Calculated properties

compound	space group	method	result
Sc3TiGa4	Pmma	r2SCAN	principal EFG component V_zz at the Ti site 1.27 ×10²¹ V/m²; η of the EFG at Ti 0.89; modulus of the titanium nuclear quadrupole coupling e²Qq/h 7.57 MHz; highest Ti NQR frequency 1.48 MHz
Cs5AtBr4	Immm	r2SCAN+rVV10	principal EFG component V_zz at the At site 7.38 ×10²¹ V/m²; η of the EFG at At 0.97
BiPdScSe3	P2_1/m	r2SCAN+rVV10	principal EFG component V_zz at the Bi site -37.4 ×10²¹ V/m²; η of the EFG at Bi 0.53; modulus of the bismuth nuclear quadrupole coupling e²Qq/h 382 MHz; highest Bi NQR frequency 62.1 MHz; principal EFG component V_zz at the Sc site 1.50 ×10²¹ V/m²; η of the EFG at Sc 0.23
CoRe2O8·4H2O	P-1	r2SCAN+U+rVV10	principal EFG component V_zz at the Co site -11.0 ×10²¹ V/m²; η of the EFG at Co 0.35; modulus of the cobalt nuclear quadrupole coupling e²Qq/h 112 MHz; highest Co NQR frequency 23.6 MHz; principal EFG component V_zz at the Re site 4.12 ×10²¹ V/m²; η of the EFG at Re 0.99
EuAl3CmO7	Cmm2	r2SCAN	principal EFG component V_zz at the Eu site -16.2 ×10²¹ V/m²; η of the EFG at Eu 0.23; modulus of the europium nuclear quadrupole coupling e²Qq/h 353 MHz; highest Eu NQR frequency 105 MHz
AgAu5Zn	P4/mmm	r2SCAN	principal EFG component V_zz at the Ag site 0.00 ×10²¹ V/m²; principal EFG component V_zz at the Zn site -1.18 ×10²¹ V/m²; η of the EFG at Zn 0.00; modulus of the zinc nuclear quadrupole coupling e²Qq/h 3.48 MHz; highest Zn NQR frequency 1.04 MHz
YZn5	P6/mmm	r2SCAN	principal EFG component V_zz at the Y site -1.72 ×10²¹ V/m²; η of the EFG at Y 0.01
Li2PbSnI6	R3	r2SCAN+rVV10	principal EFG component V_zz at the Pb site 1.00 ×10²¹ V/m²; η of the EFG at Pb 0.00; principal EFG component V_zz at the Sn site -0.176 ×10²¹ V/m²; η of the EFG at Sn 0.00